First-principles data

[hybrid DFT (HSE06)] ZnCd5STe5 (P3m1), neutral cadmium vacancy (V_Cd) (site 4 of 5), 36-atom cell, from the pure elements (remark: doubtful: it includes the strain energy of another functional's geometry): formation energy = 3.79 eV
[PET-OMat-S (machine-learned potential)] Zn2Ca5Sb (Fmmm), neutral antimony vacancy (V_Sb), 32-atom cell, from the pure elements: formation energy = 2.87 eV
[hybrid DFT (HSE06)] Cd5Hg2Te7 (Cm), As substituting for Te (site 3 of 7), 1 in 21: substitution energy = 1.74 eV
[MACE-MPA-0 (machine-learned potential)] Ga6P4AsSb (P3m1), neutral phosphorus vacancy (V_P) (site 4 of 4), 36-atom cell, from the pure elements: formation energy = 2.86 eV
[r2SCAN+D3(BJ)] BaO2 (Cmce), F substituting for O (site 1 of 2), 1 in 16: theoretical widest gap near the Fermi level = 3.259 eV, theoretical gap between filled and empty levels = 0.026 eV
[MGGAC] RhNaRb2Br6, thin (10-10)-oriented layer, about 13 Å thick (on the ordered crystal's own axes), with Cs for the outermost Rb: electron affinity = 3.33 eV
[DFT (r2SCAN)] RhIr4Y2B4 (Fmmm), carbon substitutional on boron (C_B), 8.33% C (remark: doubtful: the average over energy may be far from the value at the Fermi level itself, and can even change the other way): density of states within about 0.4 eV of the Fermi level = 0.274 states/eV per atom
[hybrid DFT (HSE06)] Lu2GeSiO7 (Cm), tin substitutional on silicon (Sn_Si), 1 in 4: lattice constant a = 6.806 Å, lattice constant b = 9.022 Å, lattice constant c = 4.935 Å, mean distance from the doped site to its 4 nearest neighbours = 1.925 Å, change in volume per atom = 2.497 %
[DFT-PBEsol] Ti3Ga (Pmmn), (001) surface, 10.2 Å film: density of states within about 0.2 eV of the Fermi level = 0.984 states/eV per atom
[PET-OMat-S (machine-learned potential)] Al6GaInCo8 (Fmmm): transverse speed of sound in a polycrystal = 3.397 km/s, elastic Debye temperature = 491.1 K
[mBEEF] KTeOF3 (P21), neutral fluorine vacancy (V_F) (site 1 of 3), 24-atom cell, from the pure elements (remark: doubtful: it includes the strain energy of another functional's geometry): formation energy = 4.43 eV
[rMS-RPBEl] Al3Au2RhZrHf2 (Amm2): density of states within about 0.4 eV of the Fermi level = 0.525 states/eV per atom
[TM] LaO (I-43m), (001) surface, 11.1 Å film: work function = 2.49 eV
[DFT-PBEsol] Mo3Ti (Fm-3m): formation energy = -0.13 eV per atom
[PET-OMat-S (machine-learned potential)] Ga4MgSr (P-6m2): shear modulus (Hill average) = 13.85 GPa, Young's modulus (Hill average) = 36.80 GPa, elastic constant C11 = 75.80 GPa, elastic constant C12 = 32.34 GPa, elastic constant C13 = 36.31 GPa, elastic constant C33 = 30.63 GPa
[hybrid DFT (HSE06)] Y2MgGeO6 (11-20) (R-3), 10.8 Å film: ionization energy = 7.23 eV
[PET-OMat-S (machine-learned potential)] RbCsTe3 (Cc), arsenic substitutional on tellurium (As_Te) (5-fold site), 1 in 18: substitution energy = 0.63 eV
[MACE-MPA-0+D3(BJ) (machine-learned potential)] CuScOS (11-20) (R-3m), 3.6 Å film: surface energy = 1.06 J/m²
[DFT (r2SCAN)] LaAsP (P21/c): shortest distance between two atoms = 2.341 Å
[N12] B5PAs2Sb2 (Imm2), neutral interstitial oxygen (O_i), 50-atom cell, from the pure elements (remark: doubtful: it includes the strain energy of another functional's geometry): formation energy = -2.03 eV
[HSEsol] beta-zirconium monosilicide (Cmcm), cadmium substitutional on zirconium (Cd_Zr), 25% Cd: density of states within about 0.4 eV of the Fermi level = 0.354 states/eV per atom
[DFT-PBEsol] Ga3CoY4 (Pmm2), neutral cobalt-on-gallium antisite (Co_Ga) (site 2 of 3), 32-atom cell: density of states within about 0.4 eV of the Fermi level = 1.002 states/eV per atom
[DFT-PBEsol] InSr2SbO6 (C2/m), nitrogen substitutional on oxygen (N_O) (3-fold site), 1 in 18: substitution energy = 5.09 eV
[DFT (r2SCAN)] Ge7Si7C2 (P1), cobalt substitutional on silicon (Co_Si) (site 2 of 7), 1 in 14: substitution energy = 0.87 eV
[hybrid DFT (HSE06)] Cs2SeF2Cl4 (I4/mmm), S substituting for Cl, 1 in 16: lattice constant a = 7.280 Å, lattice constant c = 10.51 Å, mean distance from the doped site to its nearest neighbour = 2.223 Å, change in volume per atom = 1.308 %
[BEEF-vdW] Zn2SrBa (P4/mmm): density of states within about 0.4 eV of the Fermi level = 0.782 states/eV per atom
[DFT (r2SCAN)] Nb3Se4 (0001) (P63/m), 5.1 Å film: work function = 4.40 eV
[DFT (LDA)] Bi8Ni3Y4 (P-4m2), neutral bismuth-on-nickel antisite (Bi_Ni) (site 3 of 3), 30-atom cell, from the pure elements (remark: doubtful: it includes the strain energy of another functional's geometry): formation energy = 1.41 eV
[HISS] Hg3MgSeTe3 (R3m): theoretical smallest direct gap = 0.420 eV
[hybrid DFT (HSE06)] TlCs2Cl5 (I4mm), neutral cesium vacancy (V_Cs), 32-atom cell: theoretical widest gap near the Fermi level = 3.096 eV, net spin moment of the cell = 1 μB, largest spin moment on one atom = 0.065 μB
[DFT-PBEsol] AlNi2Nd2 (Immm): magnetic moment = 1.38 μB per atom
[HISS] SrCa2Cu9 (C2/m), (100) surface, 8.4 Å film: theoretical band gap = 0.00 eV